DFT results

Compound, Symmetry, Method, Shear modulus [GPa], Young's modulus [GPa], Poisson ratio, Density [g/cm³], Hydrostatic bulk modulus [GPa], Universal anisotropy index
ScMn2SiC, "Cmcm, orthorhombic", r2SCAN meta-GGA, 86.0, 218, 0.27, 5.07, 155, 0.41